First-principles data

e + GeCl4(NH3) → NH3 + GeCl4+ + 2e (dissociative ionization, gas phase) was studied in ωB97M-V//ωB97X-D3(BJ) (remark: not checked against measurements), where its reaction threshold energy from thermochemistry at 0 K equals 11.47 eV.
Within CCSD(T)//ωB97X-D3(BJ), the gas-phase dissociative electron attachment e⁻ + CuO2 → CuO⁻ + O (remark: not checked against measurements; a ground state's spin is unsure) is found to have a reaction threshold energy from thermochemistry at 0 K of 0.65 eV.
Within B2GP-PLYP-D3(BJ)//ωB97X-D3(BJ), the gas-phase ion-pair formation e⁻ + GaF3(py) → GaF2(py)⁺ + F⁻ + e⁻ (py: pyridine) (remark: not checked against measurements) is found to have a reaction threshold energy from thermochemistry at 0 K of 8.68 eV.
Within B2GP-PLYP-D3(BJ)//ωB97X-D3(BJ), the gas-phase dissociative ionization e⁻ + GaCl3(NHMe2) → GaCl3 + HNMe2⁺ + 2 e⁻ (remark: not checked against measurements) is found to have a reaction threshold energy from thermochemistry at 0 K of 9.87 eV.
Within r²SCAN-D4//ωB97X-D3(BJ), the gas-phase ion-pair formation e⁻ + SiH2(SMe2) → SiH2⁻ + Me2S⁺ + e⁻ (remark: not checked against measurements) is found to have a reaction threshold energy from thermochemistry at 0 K of 8.35 eV.
Within PBE0-D3(BJ)//ωB97X-D3(BJ), the gas-phase dissociative ionization e⁻ + NiCp(OH) → NiCp⁺ + OH + 2 e⁻ (remark: not checked against measurements) is found to have a reaction threshold energy from thermochemistry at 0 K of 10.78 eV.
the gas-phase dissociative ionization e⁻ + NEtMe → CH3CH2NCH2⁺ + H + 2 e⁻ (parent molecule: ethylmethylaminyl radical) was studied in r²SCAN-D4//ωB97X-D3(BJ) (remark: not checked against measurements), where its reaction threshold energy from thermochemistry at 0 K equals 10.23 eV.
Within r²SCAN-D4//ωB97X-D3(BJ), the gas-phase ion-pair formation e⁻ + TiCl3(NHMe) → TiCl2(NHMe)⁺ + Cl⁻ + e⁻ (remark: not checked against measurements) is found to have a reaction threshold energy from thermochemistry at 0 K of 8.32 eV.
Within B2GP-PLYP-D3(BJ)//ωB97X-D3(BJ), the gas-phase dissociative electron attachment e⁻ + MoCl3(NEt2) → MoCl2(NEt2)⁻ + Cl (remark: not checked against measurements) is found to have a reaction threshold energy from thermochemistry at 0 K of 2.38 eV.
Within PBE0-D3(BJ)//ωB97X-D3(BJ), the gas-phase dissociative ionization e⁻ + GaMe2 → GaMe⁺ + CH3 + 2 e⁻ (remark: not checked against measurements) is found to have a reaction threshold energy from thermochemistry at 0 K of 9.17 eV.
the gas-phase dissociative ionization e⁻ + HfMeCl3 → HfCl3 + CH3⁺ + 2 e⁻ was studied in ωB97M-V//ωB97X-D3(BJ) (remark: not checked against measurements), where its reaction threshold energy from thermochemistry at 0 K equals 13.15 eV.
Within PBE0-D3(BJ)//ωB97X-D3(BJ), the polar dissociation of an isolated BH2(NCO) molecule to BH2⁺ and NCO⁻ by electron impact (remark: not checked against measurements) is found to have a reaction threshold energy from thermochemistry at 0 K of 10.89 eV.
the gas-phase dissociative ionization e⁻ + AlF3(SMe2) → AlF3 + Me2S⁺ + 2 e⁻ was studied in B2GP-PLYP-D3(BJ)//ωB97X-D3(BJ) (remark: not checked against measurements), where its reaction threshold energy from thermochemistry at 0 K equals 9.82 eV.
Bi(SH)⁻ formation through loss of neutral SH in DEA to gaseous Bi(SH)2 was studied in CCSD(T)//ωB97X-D3(BJ) (remark: not checked against measurements), where its reaction threshold energy from thermochemistry at 0 K equals 0.48 eV.
the polar dissociation of an isolated SeOF molecule to SeO⁺ and F⁻ by electron impact was studied in ωB97M-V//ωB97X-D3(BJ) (remark: not checked against measurements), where its reaction threshold energy from thermochemistry at 0 K equals 10.07 eV.
the gas-phase electron-impact dissociative ionization AuCl(PF3) + e⁻ → Cl⁺ + Au(PF3) + 2e⁻ was studied in PBE0-D3(BJ)//ωB97X-D3(BJ) (remark: not checked against measurements), where its reaction threshold energy from thermochemistry at 0 K equals 17.47 eV.
Within ωB97M-V//ωB97X-D3(BJ), the gas-phase dissociative ionization e⁻ + GeCl3(NSi2H6) → GeCl3 + NSi2H6⁺ (rearranged) + 2 e⁻ (remark: not checked against measurements) is found to have a reaction threshold energy from thermochemistry at 0 K of 9.54 eV.
the gas-phase electron-impact dissociative ionization RhF(CO)2 + e⁻ → F⁺ + Rh(CO)2 + 2e⁻ was studied in ωB97M-V//ωB97X-D3(BJ) (remark: not checked against measurements), where its reaction threshold energy from thermochemistry at 0 K equals 21.82 eV.
dissociative ionization of gas-phase SiHBrI by electron impact to give SiBrI⁺ + H + 2e⁻ was studied in B2GP-PLYP-D3(BJ)//ωB97X-D3(BJ) (remark: not checked against measurements), where its reaction threshold energy from thermochemistry at 0 K equals 10.89 eV.
Within B2GP-PLYP-D3(BJ)//ωB97X-D3(BJ), the gas-phase dissociative ionization e⁻ + ZrCl4(PMe3) → ZrCl3(PMe3)⁺ + Cl + 2 e⁻ (remark: not checked against measurements) is found to have a reaction threshold energy from thermochemistry at 0 K of 10.55 eV.
Within ωB97M-V//ωB97X-D3(BJ), the gas-phase ion-pair formation e⁻ + SnCl4(NMe3) → SnCl4⁻ + NMe3⁺ + e⁻ (remark: not checked against measurements) is found to have a reaction threshold energy from thermochemistry at 0 K of 6.10 eV.
Within PBE0-D3(BJ)//ωB97X-D3(BJ), the gas-phase ion-pair formation e⁻ + ZrEtCl3 → ZrEtCl2⁺ + Cl⁻ + e⁻ (remark: not checked against measurements) is found to have a reaction threshold energy from thermochemistry at 0 K of 8.26 eV.
e + VO(NH2) → NH2 + VO+ + 2e (dissociative ionization, gas phase) was studied in CCSD(T)//ωB97X-D3(BJ) (remark: not checked against measurements; some of this molecule's thresholds have a large triples correction), where its reaction threshold energy from thermochemistry at 0 K equals 10.68 eV.
the gas-phase ion-pair formation e⁻ + SnH2(NMe3) → SnH(NMe3)⁺ + H⁻ + e⁻ was studied in B2GP-PLYP-D3(BJ)//ωB97X-D3(BJ) (remark: not checked against measurements), where its reaction threshold energy from thermochemistry at 0 K equals 7.94 eV.